First-principles data

crystal; symmetry; method; result
trigonal CdAs2O6; P-31m; DFT (r2SCAN); "D_calc 5.97 g/cm3; formation energy with respect to competing phases -65 meV atom⁻¹; energy of cohesion 4.06 eV per atom"
trigonal NiAl35As36; P-3m1; DFT (r2SCAN); "D_calc 4.74 g/cm3; formation energy with respect to competing phases 320 meV atom⁻¹; energy of cohesion 3.54 eV per atom; DOS at EF 0.11 per eV per atom"